compound	space group	case	method	remark	result
α-Al2O3	-	C_{Al} center, overall spin moment 1 μB when the defect charge is +2, 0 μB when it is +1	HISS	such barriers missed their lab check, and real ones can be far lower	height of the crossing point above the initial-state minimum in the configuration coordinate diagram, hole capture at q = +1 0.03 eV; Marcus barrier for valence-band hole capture by the +1 charge state 0.04 eV
monoclinic ZrO2	P21/c, #14	Be_{Zr} center, spin magnetic moments of 0 and 1 μB in charge states 0 and -1, respectively, metastable in charge state -1	DD-r²SCAN	it has rearranged away from the named sites; the same atoms are lower as another defect; one charge is never the lowest (negative U); one vibration describes it poorly; the host also self-traps holes; such barriers missed their lab check, and real ones can be far lower	height of the crossing point above the initial-state minimum in the configuration coordinate diagram, hole capture at q = -1 0.63 eV
zinc-blende GaAs	F-43m	interstitial W, net spin 1 μB at charge +1 and 0 μB at charge 0	DD-r²SCAN	such barriers missed their lab check, and real ones can be far lower	classical electron capture barrier at charge +1 from the configuration coordinate diagram 0.14 eV; Marcus barrier height for electron trapping at the defect with charge +1 0.09 eV; Marcus barrier for valence-band hole capture by the 0 charge state 0.79 eV
w-AlN	-	V_{N}–Si_{Al} complex, spin magnetic moments of 1 and 0 μB in charge states +3 and +2, respectively, metastable in charge state +3	r²SCAN	one charge is never the lowest (negative U); the pair isn't bound at some charges; one charge would lose its carrier to a band; such barriers missed their lab check, and real ones can be far lower	height of the crossing point above the initial-state minimum in the configuration coordinate diagram, hole capture at q = +2 0.33 eV
beta-Si3N4	-	C_{Si}–Al_{Si} complex, spin magnetic moments of 1 and 0 μB in charge states 0 and -1, respectively, metastable in charge state -1	r²SCAN	from an extrapolated curve; such barriers missed their lab check, and real ones can be far lower	classical electron capture barrier at charge 0 from the configuration coordinate diagram 2.25 eV; height of the crossing point above the initial-state minimum in the configuration coordinate diagram, hole capture at q = -1 0.07 eV
periclase (MgO)	-	V_{O} center, overall spin moment 1 μB when the defect charge is +1, 0 μB when it is 0	HSE	such barriers missed their lab check, and real ones can be far lower	classical electron capture barrier at charge +1 from the configuration coordinate diagram 0.57 eV; Marcus barrier height for electron trapping at the defect with charge +1 0.50 eV; height of the crossing point above the initial-state minimum in the configuration coordinate diagram, hole capture at q = 0 1.39 eV; Marcus barrier for valence-band hole capture by the 0 charge state 1.35 eV
quartz (SiO2)	P3221, #154	V_{Si}–Zr_{Si} complex, overall spin moment 1 μB when the defect charge is -1, 0 μB when it is -2	r²SCAN	the same atoms are lower as another defect; it has rearranged away from the named sites; such barriers missed their lab check, and real ones can be far lower	classical electron capture barrier at charge -1 from the configuration coordinate diagram 0.33 eV; Marcus barrier height for electron trapping at the defect with charge -1 0.46 eV; Marcus barrier for valence-band hole capture by the -2 charge state 0.61 eV
4H-SiC	P63mc	Ga on Si's site next to vanadium (V, which isn't a vacancy) on Si's site, on the hexagonal site of Si and the quasi-cubic site of Si, net spin 1 μB at charge -1 and 2 μB at charge -2	HSE	the pair isn't bound at some charges; such barriers missed their lab check, and real ones can be far lower	classical electron capture barrier at charge -1 from the configuration coordinate diagram 0.02 eV; Marcus barrier height for electron trapping at the defect with charge -1 0.02 eV
zinc-blende GaP	F-43m, #216	Co_{Ga} center, overall spin moment 2 μB when the defect charge is 0, 3 μB when it is -1	HSE	depends on the cell's size; from an extrapolated curve; such barriers missed their lab check, and real ones can be far lower	height of the crossing point above the initial-state minimum in the configuration coordinate diagram, hole capture at q = -1 0.07 eV
HfZrO4	Pc	Ti on Hf's site, net spin 1 μB at charge +1 and 0 μB at charge 0	r²SCAN	the same atoms are lower as another defect; one charge would lose its carrier to a band; such barriers missed their lab check, and real ones can be far lower	classical electron capture barrier at charge +1 from the configuration coordinate diagram 1.99 eV
β-Ga2O3	-	V_{O}–Li_{Ga} complex, with the O site 3-coordinated by Ga (⟨d⟩ = 1.91 Å) and the Ga site 6-coordinated by O (⟨d⟩ = 2.00 Å), net spin moment 1 μ_B at q = -1, 0 μ_B at q = -2, q = -2 metastable	HISS	one charge is never the lowest (negative U); one vibration describes it poorly; the host also self-traps holes; such barriers missed their lab check, and real ones can be far lower	height of the crossing point above the initial-state minimum in the configuration coordinate diagram, hole capture at q = -2 1.07 eV; Marcus barrier for valence-band hole capture by the -2 charge state 0.79 eV
monoclinic HfO2	P21/c, #14	V_{O}–V_{O} complex, 3-fold Hf-coordinated O site (mean distance 2.08 Å) and 3-fold Hf-coordinated O site (mean distance 2.08 Å), total magnetic moment 1 μB for q = +3 and 0 μB for q = +2	r²SCAN	the pair isn't bound at some charges; from an extrapolated curve; such barriers missed their lab check, and real ones can be far lower	classical electron capture barrier at charge +3 from the configuration coordinate diagram 0.35 eV